Calculated properties

bare Mo(110), surface Mo atom (bonded to 10 Mo, and to 2 C and Mo of the adsorbate; 0.2 Å above the adsorbate-free surface's top heavy atom; one of 2 alike) beside intact adsorbed Mo(C6H6)2, coverage 0.89 per nm²; r²SCAN+rVV10 (remark: partly dissociated, with a bond stretched by over 18%; at best metastable, as a reacted form is lower); d_min(Mo–Mo) 2.74 Å; longest Mo–Mo bond length 3.28 Å; shortest Mo–C bond length to the adsorbate 2.27 Å; max. Mo-C bond length (substrate-adsorbate) 2.42 Å; Mo–Mo bond length to the adsorbate 3.28 Å